Simulation summary

1. Si(100)-2×1 surface with one NH2 and one H per dimer and all NH2 groups aligned on one side of the row, reaction N-H* + AlMe2(OiPr) → N-AlMe(OiPr)* + CH4 (first ligand exchange), slab area 1.18 nm² per cell: HSE06-D3(BJ)//r2SCAN+rVV10 with a ωB97M-V cluster correction (remark: r2SCAN+rVV10 missed its lab check on barriers) E(TS) − E(adsorbed reactants) 1.31 eV, transition-state energy relative to the separated reactants -0.31 eV, backward activation energy from the adsorbed product complex 1.35 eV
2. α-cristobalite SiO2(101) with 4.9 NH2 per nm², reaction NH2* + BuSH → SBu* + NH3 (BuSH = butanethiol), 1.63 nm² cell: rev-vdW-DF2//r2SCAN+rVV10 (remark: r2SCAN+rVV10 missed its lab check on barriers; a higher saddle may lie on the way; the slab has a lower form; the surface is metastable, as it has a lower form) E_TS − E_IS, with the adsorbed state as initial state (IS) 0.97 eV, transition-state energy relative to the separated reactants 0.37 eV